First-principles data

Compound	Space group	Functional	Result
Ba8Pt2AuIn	No. 10	DFT-r2SCAN	nearest-neighbour Ba–Pt distance 3.14 angstrom; nearest-neighbour Ba–Au distance 3.26 angstrom; nearest-neighbour Ba–In distance 3.47 angstrom
HgCdAt4	No. 115	r²SCAN+rVV10	nearest-neighbour Cd–At distance 2.89 angstrom; nearest-neighbour Hg–At distance 2.91 angstrom
Bi2CuUS6	No. 146	r²SCAN+rVV10	nearest-neighbour Cu–S distance 2.23 angstrom; nearest-neighbour U–S distance 2.60 angstrom; nearest-neighbour Bi–S distance 2.74 angstrom
La2RuCu3Ge4	No. 115	DFT-r2SCAN	nearest-neighbour Cu–Ge distance 2.48 angstrom; nearest-neighbour Ru–Ge distance 2.49 angstrom; nearest-neighbour La–Cu distance 3.24 angstrom
Na3Np4O12	R-3	r²SCAN+U	nearest-neighbour Np–O distance 1.96 angstrom; nearest-neighbour Na–O distance 2.37 angstrom
YAuGeS3	No. 63	DFT-r2SCAN	nearest-neighbour Au–S distance 2.33 angstrom; nearest-neighbour Ge–S distance 2.54 angstrom; nearest-neighbour Y–S distance 2.71 angstrom
P4O7Se	No. 2	r²SCAN+rVV10	nearest-neighbour P–O distance 1.45 angstrom; nearest-neighbour P–Se distance 2.03 angstrom
Na4LaNp3Se8	No. 166	r²SCAN+rVV10	nearest-neighbour Np–Se distance 2.95 angstrom; nearest-neighbour La–Se distance 2.99 angstrom; nearest-neighbour Na–Se distance 3.01 angstrom
V3O5F	No. 38	r²SCAN+U	nearest-neighbour V–O distance 1.73 angstrom; nearest-neighbour V–F distance 2.03 angstrom
Ba2Zn2Bi3	Cmcm	r²SCAN+rVV10	nearest-neighbour Zn–Zn distance 2.64 angstrom; nearest-neighbour Zn–Bi distance 2.77 angstrom; nearest-neighbour Ba–Zn distance 3.46 angstrom; nearest-neighbour Ba–Bi distance 3.55 angstrom
Ba2PdAu3Ge4	No. 115	DFT-r2SCAN	nearest-neighbour Au–Ge distance 2.61 angstrom; nearest-neighbour Pd–Ge distance 2.61 angstrom; nearest-neighbour Ba–Pd distance 3.49 angstrom
Ca2Ir5InSi2	No. 127	DFT-r2SCAN	nearest-neighbour Ir–Si distance 2.38 angstrom; nearest-neighbour Ca–Si distance 2.81 angstrom; nearest-neighbour Ir–In distance 2.82 angstrom